formula & space group & system & theory & remark & result \\
\hline
Fe2Co7Al3 & Immm & - & GGA-PBEsol & - & spin polarisation in the vicinity of the Fermi level -32.67 %; Voigt–Reuss–Hill shear modulus 102.4 GPa; VRH-averaged elastic modulus E 263.5 GPa; maximum zone-centre vibrational frequency of the computational cell 374.7 cm⁻¹; maximum local spin moment 2.702 μ_B; mixing energy relative to Fe3Al and Co3Al in the Fm-3m structure -94.22 meV per atom \\
tetragonal Co3Ni & I4/mmm, No. 139 & (100) face, 3.5 Å thin film & HSE & doubtful & spin polarisation in the vicinity of the Fermi level -28.36 % \\
trigonal Ti2AgAl3 & P3m1, No. 156 & manganese-on-titanium substitution (site 2 of 2), substituted fraction x = 1/8 & HSE & - & spin polarisation in the vicinity of the Fermi level 3.46 %; total spin magnetic moment of the cell 4.558 μ_B; maximum local spin moment 4.233 μ_B \\
monoclinic FeCo2 & C2/m, No. 12 & (110) face, 10.2 Å thin film & r²SCAN & doubtful & spin polarisation in the vicinity of the Fermi level -60.48 % \\
CsCl-type FeSi & - & nickel-on-iron substitution, substituted fraction x = 1/16 & GGA-PBEsol & - & spin polarisation in the vicinity of the Fermi level 7.92 %; total spin magnetic moment of the cell 1.565 μ_B; maximum local spin moment 0.298 μ_B \\
Ba3CaRh2O9 & P-3m1 & - & GGA-PBEsol & - & spin polarisation in the vicinity of the Fermi level -16.48 %; maximum local spin moment 0.916 μ_B \\
rhombohedral GeTiTe3 & R-3, No. 148 & two-dimensional (2D) nanosheet, 1L & rVV10 & doubtful & spin polarisation in the vicinity of the Fermi level 59.53 % \\
monoclinic FeB2O4 & C2/c, No. 15 & neutral boron on the iron site, 28-site supercell & GGA-PBEsol & not the ground state; doubtful: two programs disagree under PBEsol & spin polarisation in the vicinity of the Fermi level -99.97 % \\
MgY2Se3 & - & thin (001)-oriented layer, ≈9-Å-thick layer with the outermost Y substituted by Dy, indices in the ordered crystal's lattice basis & GGA-PBEsol & - & spin polarisation in the vicinity of the Fermi level -86.01 %; maximum local spin moment 4.436 μ_B \\
monoclinic NaOsOCl4 & C2/m, No. 12 & two-dimensional (2D) nanosheet, 1L & optB88-vdW & doubtful & spin polarisation in the vicinity of the Fermi level -11.02 %; maximum local spin moment 0.197 μ_B \\
MnB4 & - & thin (010)-oriented layer, around 11 angstroms thick, outermost boron swapped out for gallium & HISS & - & spin polarisation in the vicinity of the Fermi level -32.48 %; maximum local spin moment 1.264 μ_B \\
orthorhombic V2TiMoO8 & Immm, No. 71 & phosphorus-on-oxygen substitution (next to 1 Mo, 1 Ti and 1 V), substituted fraction x = 1/24 & r²SCAN & doubtful: the average over energy may be far from the value at the Fermi level itself, and can even change the other way & spin polarisation in the vicinity of the Fermi level 87.76 % \\